Simulation summary

## Li2Ba4SrGa2P4H2S2 in #14
r²SCAN results
net moment: 0.00 μB per atom